Computed values

Calculations on Zn6S3Se2Te in P3m1 (+1.5% biaxial strain in the (0001) plane) with SevenNet-l3i5+D3(BJ) (machine-learned potential) yield a lowest zone-centre optic mode frequency (negative when imaginary) of 23.06 cm-1.
Calculations on AgTe<sub>2</sub>Y in Pmm2 with MS0 yield a theoretical minimum vertical band gap of 0.929 eV.
With SCAN, we obtain for BiLiSr in P6<sub>3</sub>/mmc a CBM effective mass of 0.34 m₀.
Calculations on TaWB2 in C2 with PBEsol yield an electronic density of states near the Fermi level (within about 0.4 eV) of 0.326 states/eV per atom and a highest Γ-point phonon frequency of the simulation cell of 681.2 cm-1.
Calculations on ClCsK<sub>2</sub>O in P4/mbm with HSE06 yield a theoretical E<sub>gap</sub> of 1.9 eV.
Calculations on Ag<sub>2</sub>CdCl<sub>6</sub>Sn in R3 with SCAN (remark: doubtful: it includes the strain energy of another functional's geometry) yield an enthalpy of formation of -1.0 eV/atom.
With r2SCAN, we obtain for C<sub>2</sub>Ge<sub>2</sub>Si<sub>3</sub> in R3m (pressure: 4 GPa) a lattice parameter a of 3.396 Å, a lattice constant c of 60.95 Å, a ρ<sub>calc</sub> of 4.149 g/cm³, an average nearest-neighbor distance of 2.030 Å, a shortest Si–neighbor distance in the first coordination shell of 1.873 Å and a maximum first-shell bond length around silicon of 2.369 Å.
Calculations on ScSnTe in P4/nmm (pressure: 2 GPa) with r2SCAN yield a lowest zone-centre optic mode frequency (negative when imaginary) of 43.81 cm-1.
Calculations on Hf<sub>2</sub>Pt<sub>9</sub>Ti in P-3m1 with vdW-DF-C09 yield an electronic density of states near the Fermi level (within about 0.4 eV) of 0.459 states/eV per atom.
Calculations on Ba<sub>2</sub>O<sub>6</sub>TlV in Fm-3m with PBEsol yield an enthalpy of formation of -2.3 eV/atom.
Calculations on Cu<sub>3</sub>GaMg<sub>4</sub> in P4/mmm with rev-vdW-DF2 yield an electronic density of states near the Fermi level (within about 0.2 eV) of 0.283 states/eV per atom.
Calculations on TiV in Imma with PBEsol (remark: doubtful: the cell's symmetry or starting geometry may have kept it from a lower structure) yield an electronic density of states near the Fermi level (within about 0.2 eV) of 1.518 states/eV per atom, an avg. Fermi velocity v<sub>F</sub> of 2.366 10⁵ m/s, a Drude plasma energy ħω_p averaged over directions of 4.471 eV and a (ρλ)_avg over directions of 6.881 10⁻¹⁶ Ω m².
Calculations on epsilon-indium monoselenide in P-6m2 with LDA yield an average volume per atom of 28 Å^3/atom.
Calculations on FeMn<sub>2</sub>Zn in P4/mmm with PBEsol yield an electronic density of states near the Fermi level (within about 0.2 eV) of 0.792 states/eV per atom, an avg. Fermi velocity v<sub>F</sub> of 2.567 10⁵ m/s, a spin polarization around the Fermi energy of 31.89 % and a maximum local spin moment of 2.232 Bohr magnetons.
Calculations on Gd<sub>3</sub>O<sub>12</sub>Sc<sub>3</sub>Te in R3 with PBEsol+SOC yield a maximum local spin moment of 6.730 Bohr magnetons and a maximum magnitude of the site-projected orbital moment of 0.015 Bohr magnetons.
Calculations on ordered RbKAgAs<sub>0.5</sub>P<sub>0.5</sub> in Pm with r2SCAN+rVV10 yield a CBM effective mass of 0.39 m₀.